{"compound": "MgB4", "space_group": "#62", "system": "Ru atom occupying a Mg lattice site (Ru_{Mg}), 1 in 8", "method": "PBEsol+DMFT", "maximum long-time d-shell magnetic moment in the paramagnetic phase [μ_B]": 0.663, "maximum instantaneous local moment of a d shell [μ_B]": 1.496}
{"compound": "ordered ZrTaSe3.5S0.5", "space_group": "#164", "system": "middle pair", "method": "rVV10", "near-Fermi-level density of states (DOS, window half-width ≈ 0.4 eV) [states/eV per atom]": 0.400}
{"compound": "Sc2IrRu3As4", "space_group": "#21", "method": "r2SCAN", "formation enthalpy [eV/atom]": -0.6}
{"compound": "ordered Ge0.2Si0.8O2", "space_group": "#8", "system": "N atom occupying an O lattice site (N_{O}) (site 3 of 7), 1 in 20", "method": "HSE06", "substitution energy E_sub [eV]": 5.4}
{"compound": "PbSn4S5", "space_group": "I4", "system": "neutral S-on-Sn antisite, 30-atom cell", "method": "r2SCAN", "average outward breathing displacement of the defect's nearest neighbours [Å]": 0.283}
{"compound": "Cu2CdSiS3Se", "space_group": "#8", "system": "(010) slab, 3.9 Å film", "method": "HSE06", "conduction band minimum below the vacuum level [eV]": 3.5}
{"compound": "Zr3Ni4Si4", "space_group": "#71", "system": "neutral vacant Zr site (Va_{Zr}) (12-fold site), 33-atom cell", "method": "r2SCAN", "average outward breathing displacement of the defect's nearest neighbours [Å]": -0.043, "maximum host-atom displacement Δr_max [Å]": 0.150}
{"compound": "MgBe2N2", "space_group": "#164", "system": "(10-11) slab, 9.1 Å film", "method": "HSE06", "ionization potential (IP) [eV]": 4.7}
{"compound": "Ti4CuBi2", "space_group": "I4/mcm", "system": "(101) surface, 4.4 Å film", "method": "r2SCAN", "near-Fermi-level density of states (DOS, window half-width ≈ 0.2 eV) [states/eV per atom]": 1.347}
{"compound": "ordered In2Se0.5S0.5", "space_group": "#12", "method": "PET-OMAD-S (machine-learned potential)", "θ_D^el [K]": 192.2}
{"compound": "ordered In0.5Al0.5Cl3", "space_group": "#5", "method": "PBEsol+D3", "effective mass of electrons [m_e]": 0.99}
{"compound": "MnGaGe", "space_group": "I4/mmm", "system": "neutral Mn interstitial, 30-atom cell", "method": "r2SCAN", "maximum host-atom displacement Δr_max [Å]": 0.173}
{"compound": "NbW2Ge2Si4", "space_group": "#107", "system": "(110) slab, 4.6 Å film", "method": "HISS", "near-Fermi-level density of states (DOS, window half-width ≈ 0.2 eV) [states/eV per atom]": 0.412}
{"compound": "SrPbSe2", "space_group": "#166", "system": "(11-20) slab, 6.5 Å film", "method": "r2SCAN", "conduction band minimum below the vacuum level [eV]": 3.3}
{"compound": "ordered CdS0.2Te0.8", "space_group": "#87", "method": "HSE06", "theoretical E_g [eV]": 0.0}
{"compound": "Ti2AlC MAX phase", "space_group": "P63/mmc", "system": "Pt substituting for Ti, 25% Pt", "method": "LDA+SOC", "near-Fermi-level density of states (DOS, window half-width ≈ 0.4 eV) [states/eV per atom]": 0.524}